rhombohedral Al4C3 | G0W0@r²SCAN | computed spin-orbit-corrected G0W0 minimum direct gap: 3.12 eV | computed offset of the smallest direct gap above the band gap in G0W0 with SOC: 0.72 eV
(100)-oriented Fe2Ni3Pt3 surface (Im-3m) | r2SCAN meta-GGA | surface energy per unit area: 2.3 J/m²
CsLu2TaO6 (C2/m) | r²SCANh | net spin moment: 0.0 μ_B/atom
LiCaPdSb (F-43m) | r²SCAN+rVV10 | formation energy from the elements: -0.8 eV atom⁻¹
(120)-oriented VMn2Co3Ge3 surface (Amm2) | r2SCAN meta-GGA | surface energy per unit area: 1.6 J/m²
MgBe2O3 (Pnma) | HSE06 hybrid DFT | computed energy gap: 7.2 eV
Ga3AsS3 (R3m) | r²SCAN+rVV10 | rigidity modulus: 37 GPa | elastic modulus: 93 GPa
Pd2Te3 (R-3m) | Eliashberg theory (on r²SCAN's linear response, with PBEsol's spin-orbit correction) | λep⟨(ħω)²⟩ in r²SCAN, including any correction for spin–orbit coupling: 62 meV² | ω_log: 8.7 meV